crystal  system  functional  remark  result
non-crystalline HfO2 with 6.7 OH nm⁻², on which O-H* + MoO2Br2 → O-MoO2Br* + HBr has taken place  H2 adsorbed, 1.19 nm² cell, gas at 10 Pa  transition-state theory on rev-vdW-DF2//r2SCAN+rVV10  not checked against measurements; one patch of a glass that a learned potential made  log₁₀ of the equilibrium fractional surface coverage of the undissociated molecule at 250 °C, reactions excluded -7.7
bare TaN(100) (cubic, distorted)  dichlorobis(cyclopentadienyl)hafnium adsorbed, 1.54 nm² cell, gas at 10 Pa  transition-state theory on optB88-vdW//r2SCAN+rVV10  not checked against measurements; a structure isn't fully relaxed; its electronic state is in doubt; the ideal slab's distortion is peculiar to this cell  log₁₀ of the equilibrium fractional surface coverage of the undissociated molecule at 250 °C, reactions excluded 0.0
methylated amorphous SiO2 (a model of SiOCH), with 2.8 Si-CH3 and 1.4 OH per nm², carrying the product of O-H* + Ru(EtCp)(NC4H4) → O-Ru(EtCp)* + pyrrole  H2 adsorbed, 1.45 nm² cell, gas at 10 Pa  transition-state theory on HSE06-D3(BJ)//r2SCAN+rVV10  not checked against measurements; one patch of a glass that a learned potential made; the reference surface relaxed to a lower form; the slab may have a lower form  log₁₀ of the equilibrium fractional surface coverage of the undissociated molecule at 250 °C, reactions excluded -5.3
Mo(110) (clean surface)  MoCl5 adsorbed on a full inhibitor layer of iodoethane (bound by EtI → C2H5* + I*; 2.6 per nm²), less one molecule per cell,, 1.54 nm² cell, gas at 10 Pa  transition-state theory on r2SCAN+rVV10  not checked against measurements; the inhibitors move aside, over an unknown barrier; with estimated vibrations  log₁₀ of the equilibrium fractional surface coverage of the undissociated molecule at 400 °C, reactions excluded 0.0
W(110) (clean surface)  WF6 adsorbed on a full inhibitor layer of acetylacetone (enol) (bound by Hacac → C5H7O2* + ½ H2; 2.7 per nm²), 1.48 nm² cell, gas at 10 Pa  transition-state theory on rev-vdW-DF2//r2SCAN+rVV10  not checked against measurements; the adsorbed precursor is ionized, so this holds only at about one per cell; with estimated vibrations  log₁₀ of the equilibrium fractional surface coverage of the undissociated molecule at 400 °C, reactions excluded -7.6
bare Cu(111)  (1-ethyl-1,4-cyclohexadiene)(ethylbenzene)ruthenium adsorbed on a full inhibitor layer of aniline (bound by aniline → C6H6N* + ½ H2; 5.4 per nm²), less one molecule per cell,, 1.48 nm² cell, gas at 10 Pa  transition-state theory on rev-vdW-DF2//r2SCAN+rVV10  not checked against measurements; with estimated vibrations  log₁₀ of the equilibrium fractional surface coverage of the undissociated molecule at 250 °C, reactions excluded -10.2
wurtzite-structure (B4) CoO(0001) with 5.7 bridging OH per nm², standing in for the native oxide of cobalt  tricarbonyl(trimethylenemethane)ruthenium adsorbed on a full inhibitor layer of butanethiol (bound by BuSH + OH* → C4H9S* + H2O; 5.7 per nm²), less one molecule per cell,, 1.40 nm² cell, gas at 10 Pa  transition-state theory on rev-vdW-DF2//r2SCAN+rVV10  not checked against measurements; this method nearly closes the oxide's gap; with estimated vibrations  log₁₀ of the equilibrium fractional surface coverage of the undissociated molecule at 250 °C, reactions excluded -10.5
bare Ru(0001)  tetrakis(dimethylamido)hafnium adsorbed on a full inhibitor layer of butylsilane (bound by SiH3(nBu) → SiC4H10* + H2; 6.3 per nm²), less one molecule per cell,, 1.57 nm² cell, gas at 10 Pa  transition-state theory on r2SCAN+rVV10  not checked against measurements; the reference layer relaxed to a lower form; with estimated vibrations  log₁₀ of the equilibrium fractional surface coverage of the undissociated molecule at 250 °C, reactions excluded -10.1